At the PBEsol on r2SCAN geometries level, Ru-site Be in amorphous Ru$_{70}$Ta$_{30}$ (site-averaged) (remark: not checked against measurements; a learned potential made the glass; sites were chosen for an easy hop of the host's atom) shows a barrier to jump into a neighbouring Ru vacancy of 0.37 eV.
According to r2SCAN, Ru-site Au in amorphous Ru$_{72}$B$_{28}$ (site-averaged) (remark: not checked against measurements; a learned potential made the glass; some hops end in hardly any well; sites were chosen for an easy hop of the host's atom) has a barrier to jump into a neighbouring Ru vacancy of 0.54 eV.
According to r2SCAN, Sb on Ru's site in amorphous Ru80P20 (mean over sites) (remark: not checked against measurements; a learned potential made the glass; some hops end in hardly any well; sites were chosen for an easy hop of the host's atom) has a barrier to jump into a neighbouring Ru vacancy of 0.63 eV.